At the ωB97X-D3(BJ) level, gaseous Pt(CO)2(PH3)⁺ (doublet, cation of: dicarbonyl(phosphine)platinum) shows a Hirshfeld atomic charge of Pt of 0.28 e, a net charge on each carbonyl ligand from Hirshfeld population analysis of 0.15 e, a phosphine Hirshfeld charge of 0.42 e, a Hirshfeld atomic spin population of platinum of 0.59, a spin population per CO ligand (Hirshfeld) of 0.11 and a spin population on the PH3 fragment from Hirshfeld analysis of 0.18.
At the r2SCAN ΔSCF level, a nearest-neighbor V_O–Hf_Si pair in alpha-quartz silicon dioxide (P3_221, trigonal) (charge 0, atom: Hf with 3 O at 1.90 to 1.92 Å, part of the defect) (remark: such values missed their lab check, which had only other elements; the frozen core may make Hf's shifts 10 to 20% too large) shows a Hf 4f core-level shift with respect to Hf_Si in the 0 charge state of 0.03 eV, an initial-state component of the Hf 4f XPS chemical shift, referenced to hafnium substituting for silicon in the 0 charge state of 0.34 eV and a Hf 4f XPS shift due to final-state effects (referenced to hafnium substituting for silicon in the 0 charge state) of -0.31 eV.
At the PBE0-D3(BJ)//ωB97X-D3(BJ) level, the gas-phase dissociative ionization e⁻ + nBuOH → CH3CH2CH2CH2O + H⁺ + 2 e⁻ (parent molecule: 1-butanol) shows a thermodynamic threshold energy at 0 K of 17.80 eV.
At the scalar-relativistic PBE0 level, a free pair of neutral phosphorus and tin atoms (lowest electronic state found, relative to the separated-atom limit) (remark: not checked against measurements) shows an interaction potential at an internuclear distance of 2 Å of -1.839 eV and an interaction potential at an internuclear distance of 2.2 Å of -2.660 eV.
According to HSE06 (relaxed in HSE06), O interstitial in an amorphous In-Ga mixed oxide (In:Ga = 2:1 by moles of metal) (site forming a peroxide in charge state 0, one O bonded to Ga (1.98 Å) and In (2.26 Å), the other to two In (2.22 and 2.24 Å)) (remark: a learned potential made the glass; not checked against measurements, and a related check on crystals missed; one site in one model) has an E_c − ε(-/0) of 0.35 eV, an E_c − ε(2-/-) of 1.21 eV, an ε(2-/0) − E_v of 1.66 eV, an ε(-/0) − E_v of 2.09 eV and an ε(2-/-) − E_v of 1.23 eV.
According to RPBE, Zr_Co in CaF2-type cobalt disilicide (remark: not checked against measurements) has a lowest principal elastic dipole moment (positive sign: defect expands the lattice) of 6.3 eV, a second-largest principal component of the elastic dipole tensor (positive if the defect expands the lattice) of 25.1 eV and a largest eigenvalue of the defect force-dipole tensor (positive when the defect expands the lattice) of 25.1 eV.
According to r2SCAN-D4//PBE0-D3(BJ), the gas-phase reaction SiH2F2 → SiF2 + H2 (remark: the same calculation in ωB97M-V missed its lab check on main-group barriers) has an activation enthalpy of an individual reaction step at 298 K of 335.9 kJ/mol.
According to ωB97M-V/SMD//B3LYP-D4, the third transition state in the aqueous cleavage of the Si-O bond of SiF3-OSO2OH (a cluster model of SiO2 in sulfuric acid) by OH⁻ (3 further explicit waters, etchant at 1 mol/L, associative path; at this point: Si-O breaks) has a Si-O Wiberg bond order (bond to the leaving group) of 0.23, an IAO charge on the central Si atom of 2.06 e and an IAO charge q(O) of the leaving atom of -0.96 e.
According to CCSD(T)//PBE0-D3(BJ), the gas-phase reaction SiI4 + HF → SiFI3 + HI has a reaction enthalpy at 298 K of -53.6 kJ/mol.
According to DFT-HSE06, one F atom replacing one O atom in a-InGaZnO4 at a reduced density of 5.24 g/cm³ (at an O position whose bonds measured 1.81 and 1.86 Å to Ga and 2.00 Å to Zn before the defect was introduced) (remark: a learned potential made the glass; not checked against measurements; one site in one model) has an O vacancy filling energy relative to ½F2 (q = 0 empty, q = +1 filled, E_F at the CBM, negative if exothermic) of -4.38 eV and an O vacancy filling energy relative to ½F2 (q = +2 empty, q = +1 filled, E_F at the CBM, negative if exothermic) of -5.60 eV.
At the DFT (LDA) level, antipolar orthorhombic (Pbca) HfO2 with Zr on 25% of the cation sites, with the dopants filling adjacent cation planes in turn, normal to the polar phase's b axis (stress-free, Hf24Zr8O64 cell) (remark: not checked against measurements) shows a total energy relative to the ferroelectric orthorhombic phase (Pca21) of -17.2 meV per formula unit.
At the r2SCAN-D4//ωB97X-D3(BJ) level, the gas-phase dissociative electron attachment e⁻ + GaH2Ph → GaH2⁻ + Ph (remark: not checked against measurements) shows a thermodynamic threshold energy at 0 K of 2.35 eV.